barium ruthenium antimonide BaRu4Sb12 [Im-3, No. 204] by PBEsol => density of states within about 0.4 eV of the Fermi level 0.632 states/eV per atom
cadmium tin oxide Cd6SnO8 [Fm-3m, No. 225], neutral Sn self-interstitial, 30-atom cell, from the pure elements by LDA => defect formation energy 1.16 eV
intermetallic TaNbWRu [F-43m, No. 216] by WC (remark: doubtful: it includes the strain energy of another functional's geometry) => energy of formation -0.22 eV/atom
CoNi2Cu3Al6 [Cmmm], Pt substituting for Ni, 1 in 4 by HSE06 (remark: doubtful) => net spin moment of the cell 2.359 μB, largest spin moment on one atom 1.437 μB
tungsten chromium boride WCrB [Immm, No. 71], (100) facet, 6.1 Å film by HISS => computed band gap 0.00 eV
hafnium molybdenum carbide Hf2Mo2C3 [C2/m, No. 12], (001) facet, 10.4 Å film by HSE06 => computed band gap 0.00 eV
intermetallic VCuZn6 [P4/mmm, No. 123], neutral vanadium antisite on the Zn site (next to 2 Cu, 2 V and 8 Zn), 32-atom cell, from the pure elements by MACE-MPA-0 (machine-learned potential) (remark: doubtful: it relaxed to a cell whose proportions differ from the given one's by over 8%) => defect formation energy 0.43 eV
Rb3BiF6 [R3], neutral O interstitial, 30-atom cell by DSH (remark: doubtful) => computed widest gap near the Fermi level 4.605 eV